DFT results

## MgZrN2 (I41/amd, No. 141)
r2SCAN, Reuss's bound at 300 K results
Reuss bulk modulus at 300 K by r2SCAN: 183.5 GPa

## CaZrBi (P4/nmm, No. 129)
r2SCAN+rVV10, Reuss's bound at 300 K results
Reuss bulk modulus at 300 K by r2SCAN: 57.3 GPa

## Sc2TeSe (R3m, No. 160)
r2SCAN, Reuss's bound at 300 K results
Reuss bulk modulus at 300 K by r2SCAN: 73.6 GPa

## Mg3V2O8 (Cmce)
r2SCAN+rVV10, Reuss's bound at 300 K results
Reuss bulk modulus at 300 K by r2SCAN: 118.0 GPa

## ErCu6Al6 (Immm)
r2SCAN, Reuss's bound at 300 K results
Reuss bulk modulus at 300 K by r2SCAN: 119.0 GPa

## t-zirconia
r2SCAN, Reuss's bound at 300 K results
Reuss bulk modulus at 300 K by r2SCAN: 169.0 GPa
measured: ZrO2 (ZrO2 type, 7-coordinated, P21/c): bulk modulus = 210 GPa

## RbNa3Li12Si4O16 (I4/m, No. 87)
r2SCAN, Reuss's bound at 300 K results
Reuss bulk modulus at 300 K by r2SCAN: 70.1 GPa

## Zr5N6 (C2/m)
r2SCAN, Reuss's bound at 300 K results
Reuss bulk modulus at 300 K by r2SCAN: 210.2 GPa